First-principles data

Crystal	Case	Theory	Remark	Total in-plane IR intensity per cell (both components added) [km/mol]
alpha-cristobalite SiO2 (101) surface carrying 4.9 × 10¹⁴ single silanols/cm²	band of the C-C stretch of CH3 bonded to C (mixed with the skeletal bend at C bonded to three C and Hf; one mode per cell) at the reacting site after the step O-H* + Hf(MeCp)2Me(OMe) → O-Hf(MeCp)2(OMe)* + CH4, cell covering 1.6 square nanometres	PBEsol	not checked against measurements; another conformer than in r2SCAN+rVV10; the product may have lower forms; rough, from few k-points	24